First-principles data

Q: What does PET-OMat-S (machine-learned potential) give for a 2D sheet of ordered SnPtS2Te1.5Se0.5?
A: The mixing energy relative to isostructural SnPtS2Se2 and SnPtS2Te2 sheets is 2.586 meV/atom.